According to r²SCAN+D3(BJ), C$_{18}$H$_{12}$As$_4$ in P$\bar{1}$ (remark: doubtful: the cells may differ in a second way, such as a distortion that only some of them made, so their differences needn't come from the stated change) has an E$_f$ of 0.21 eV/atom.

At the mBEEF level, RbLiAgF6 in P-31c (remark: doubtful: it includes the strain energy of another functional's geometry) shows an E$_f$ of -1.97 eV/atom.

At the BEEF-vdW level, Re$_3$PtS$_4$Te$_4$ in R3m (remark: doubtful: it includes the strain energy of another functional's geometry) shows an E$_f$ of -0.29 eV/atom.

At the HSE06 level, KBaAs in F$\bar{4}$3m shows an E$_f$ of -0.89 eV/atom.